Simulation summary

## β-Nb₂N (#162), dilute Zn solute
r²SCAN results
solution energy of Zn on the Nb site: 1.79 eV
heat of solution of zinc on the niobium sublattice at the solubility limit: 2.00 eV
misfit volume of substitutional zinc on the niobium sublattice: -0.9 Å3
Zn–vacancy binding energy for Zn on the Nb site: 0.87 eV